Computed values

crystal  symmetry  case  functional  largest spin moment on one atom [μB]
KVF3  Pm-3m  on the lattice of KMgF3  PBEsol+U  2.668